Crystal & Space group & Case & experiment & Theory & Result \\
\hline
hexagonal Sc4ZrP5 & P63/mmc, hexagonal & - & - & DFT-r2SCAN & ΔEf -1.6 eV/atom \\
orthorhombic MoRuB4 & Pmmn, orthorhombic & spin-orbit: if heavy & - & phonons alone in r2SCAN, at 300 K & resistivity due to phonon scattering at 300 K, calculated with the r2SCAN functional and any correction for spin-orbit interaction 10.89 μΩ-cm; electron MFP at 300 K (r²SCAN, incl. SOC correction if any) 15.1 nm \\
Cu8GeS6 & Pmn21 & - & density = 5.24 g/cm³ (α, experimental density) & HSEsol & calculated smallest direct gap 1.81 eV; crystal density 5.37 g/cm³; energy relative to competing phases 26 meV per atom \\
cubic Tl2PdSe2 & Pm-3m, cubic & - & - & DFT-HSE06 & ΔEf -0.4 eV/atom \\
tetragonal PtAg4 & I4/m, tetragonal & - & - & DFT-r2SCAN & spin polarization of the current (negative for minority spin) 0.00 %; minimum plasma frequency over all directions 6.39 eV; highest Drude plasma frequency along any direction 6.70 eV; ρλ 12.0 10⁻¹⁶ Ω m²; resistivity–mean free path product along the most favorable axis 11.6 10⁻¹⁶ Ω m²; highest ρλ among the transport axes 13.0 10⁻¹⁶ Ω m² \\
tetragonal LaAg8Sn4 & I4/mcm, tetragonal & - & - & DFT-r2SCAN & net spin moment 0.0 μB/atom \\
β-tellurium trioxide & - & (10-10) slab & - & DFT-r2SCAN & surface energy σ 1.4 J m-2 \\
monoclinic NbMo4N3 & C2/m, monoclinic & - & - & DFT (LDA) & rigidity modulus 159 GPa; tensile modulus 410 GPa \\
Cd2Ni3O8 & C2/m & temperature: 300 & - & r2SCAN+U+rVV10 & κph ∥ c (300 K, BTE, r2SCAN with Hubbard U) 15.75 W m⁻¹ K⁻¹ \\
BiSbS3 & Pnma & - & - & r2SCAN+D4 & average volume per atom 25 Å³/atom \\
2H-tin disulfide & - & - & - & DFT-HSE06 & HSE06 minimum same-k energy spacing from the lowest conduction band to the next near the conduction band minimum (up to 5 eV) 3.17 eV; HSE06 limited electron DOS mass 1.74 mₑ \\
tetragonal Mg6Pd3Sn & P4/mmm, tetragonal & - & - & DFT-r2SCAN & average volume per atom 19 Å³/atom \\